## LaPt2Al4Si in P4/nmm
DFT-r2SCAN results
ħω_p (intraband, unscreened): 4.73 eV
smallest principal Drude plasma energy ħω_p: 3.24 eV
lowest plasmon frequency: 15.90 eV
LSPR quality factor −ε′/ε″ (λ = 633 nm): 0.01
α_s (opaque sample): 40 %
daylight transmission at 10 nm thickness: 33 %

## Sc4 Y1 Zn5 in P4/mmm, No. 123
DFT-r2SCAN results
ħω_p (intraband, unscreened): 4.09 eV
smallest principal Drude plasma energy ħω_p: 3.32 eV
lowest plasmon frequency: 13.27 eV
α_s (opaque sample): 48 %
daylight transmission at 10 nm thickness: 29 %
hyperbolic bandwidth: 0.00 eV

## Hf1 Ni2 Zr3 in Fmm2, No. 42
DFT-r2SCAN results
ħω_p (intraband, unscreened): 2.81 eV
smallest principal Drude plasma energy ħω_p: 2.60 eV
lowest plasmon frequency: 17.65 eV
LSPR quality factor −ε′/ε″ (λ = 633 nm): 0.38
α_s (opaque sample): 34 %
daylight transmission at 10 nm thickness: 22 %

## Fe2 Rh1 in P-3m1, No. 164
DFT-r2SCAN results
ħω_p (intraband, unscreened): 4.64 eV
smallest principal Drude plasma energy ħω_p: 4.51 eV
LSPR quality factor −ε′/ε″ (λ = 633 nm): 0.08
α_s (opaque sample): 39 %
daylight transmission at 10 nm thickness: 21 %
hyperbolic bandwidth: 0.00 eV